Calculated properties

| crystal | case | functional | remark | activation barrier (from the adsorbed state) [eV] | overall barrier (largest rise from any state to a later one, desorption included) [eV] |
|---|---|---|---|---|---|
| α-quartz SiO2(10-10) with 7.6 vicinal silanols per 100 Å² | etch step (*O)3Si(OH) + HF(g) + NH3(g) → (*O)3SiF + H2O(g) + NH3(g) (HF replacing OH, with NH3 as the proton's relay), 1.31 nm² surface cell | HSE06-D3(BJ)//r2SCAN+rVV10 with a ωB97M-V cluster correction | r2SCAN+rVV10 missed its lab check on barriers; a higher saddle may lie on the way; a proton is already shared or passed in the adsorbed state; the saddle covers only a later part of the step | 1.22 | 1.67 |